Simulation summary

Q: What does rev-vdW-DF2 give for Ag2NaAsSe4 [I-4] (using the Ag2CuAsSe4 cell parameters)?
A: The calculated minimum direct band gap is 0.374 eV.